With r²SCAN, we obtain for NaBaAgHfS4 in P-421m a volume of 25.8 Å³ per atom.